Simulation summary

MoSeS/PtTeS vdW heterojunction; r2SCAN+rVV10 with HSE06 band edges (remark: this method failed a lab check: barrier for holes); barrier height for holes going from PtTeS to MoSeS -0.133 eV
MoSSe on WSe2; r2SCAN+rVV10 with HSE06 band edges (remark: this method failed a lab check: barrier for holes); barrier height for holes going from WSe2 to MoSSe 0.339 eV
BiOI/In2Se3-tet vdW heterojunction; r2SCAN+rVV10 with HSE06 band edges (remark: this method failed a lab check: barrier for holes); barrier height for holes going from In2Se3-tet to BiOI 1.30 eV
GaSe/HfSe2 vdW heterojunction; r2SCAN+rVV10 with HSE06 band edges (remark: this method failed a lab check: barrier for holes); barrier height for holes going from HfSe2 to GaSe 0.480 eV
SnSe2/SnS vdW heterojunction; r2SCAN+rVV10 with HSE06 band edges (remark: unreliable, as it has next to no gap; this method failed a lab check: barrier for holes); barrier height for holes going from SnS to SnSe2 0.817 eV
MoTeS/ZrS2 vdW heterojunction; r2SCAN+rVV10 with HSE06 band edges (remark: this method failed a lab check: barrier for holes); barrier height for holes going from ZrS2 to MoTeS -0.734 eV
WSeS on Mo0.75W0.25Se2; r2SCAN+rVV10 with HSE06 band edges (remark: this method failed a lab check: barrier for holes); barrier height for holes going from Mo0.75W0.25Se2 to WSeS 0.357 eV
ZrSeS on PtSe2; r2SCAN+rVV10 with HSE06 band edges (remark: this method failed a lab check: barrier for holes); barrier height for holes going from PtSe2 to ZrSeS 0.340 eV
MgPSe3 on ZrSeS; r2SCAN+rVV10 with HSE06 band edges (remark: this method failed a lab check: barrier for holes); barrier height for holes going from ZrSeS to MgPSe3 0.368 eV
MoSe2/WTeSe vdW heterojunction; r2SCAN+rVV10 with HSE06 band edges (remark: this method failed a lab check: barrier for holes); barrier height for holes going from WTeSe to MoSe2 0.212 eV
Mo0.5W0.5S2/WS2 vdW heterojunction; r2SCAN+rVV10 with HSE06 band edges (remark: this method failed a lab check: barrier for holes); barrier height for holes going from WS2 to Mo0.5W0.5S2 0.228 eV
WSe2/SnS vdW heterojunction; r2SCAN+rVV10 with HSE06 band edges (remark: this method failed a lab check: barrier for holes); barrier height for holes going from SnS to WSe2 0.123 eV
MgBr2 on WS2; r2SCAN+rVV10 with HSE06 band edges (remark: this method failed a lab check: barrier for holes); barrier height for holes going from WS2 to MgBr2 2.18 eV
BiOBr/Bi2Te3 vdW heterojunction; r2SCAN+rVV10 with HSE06 band edges (remark: this method failed a lab check: barrier for holes); barrier height for holes going from Bi2Te3 to BiOBr 2.33 eV
LaOBr/HfNBr vdW heterojunction; r2SCAN+rVV10 with HSE06 band edges (remark: this method failed a lab check: barrier for holes); barrier height for holes going from HfNBr to LaOBr 0.919 eV
MoSSe/InSe vdW heterojunction; r2SCAN+rVV10 with HSE06 band edges (remark: this method failed a lab check: barrier for holes); barrier height for holes going from InSe to MoSSe -0.857 eV
WTeS/PtSTe vdW heterojunction; r2SCAN+rVV10 with HSE06 band edges (remark: this method failed a lab check: barrier for holes); barrier height for holes going from PtSTe to WTeS 0.944 eV
phosphorene on HgI2; r2SCAN+rVV10 with HSE06 band edges (remark: this method failed a lab check: barrier for holes); barrier height for holes going from HgI2 to phosphorene -1.05 eV
ScOBr/Cu2WS4 vdW heterojunction; r2SCAN+rVV10 with HSE06 band edges (remark: this method failed a lab check: barrier for holes); barrier height for holes going from Cu2WS4 to ScOBr 1.73 eV
YOI on InSe; r2SCAN+rVV10 with HSE06 band edges (remark: this method failed a lab check: barrier for holes); barrier height for holes going from InSe to YOI 0.405 eV
GaGeTe/phosphorene vdW heterojunction; r2SCAN+rVV10 with HSE06 band edges (remark: this method failed a lab check: barrier for holes); barrier height for holes going from phosphorene to GaGeTe 0.00465 eV
PtS2 on In2Se3-oct; r2SCAN+rVV10 with HSE06 band edges (remark: this method failed a lab check: barrier for holes); barrier height for holes going from In2Se3-oct to PtS2 0.0132 eV
InSe on MoO3; r2SCAN+rVV10 with HSE06 band edges (remark: unreliable, as it has next to no gap; this method failed a lab check: barrier for holes); barrier height for holes going from MoO3 to InSe -2.33 eV
HgI2/WS2 vdW heterojunction; r2SCAN+rVV10 with HSE06 band edges (remark: this method failed a lab check: barrier for holes); barrier height for holes going from WS2 to HgI2 0.593 eV